## hexagonal GdNiAl (P-62m), (10-10) face, film thickness 5.9 Å
SevenNet-0 (machine-learned potential) results
surface energy γ: 1.15 J/m2